## cubic Th-Pt compound ThPt₂ (Fd3̄m)
DFT (r2SCAN) results
atomic volume: 19.8 Å³ per atom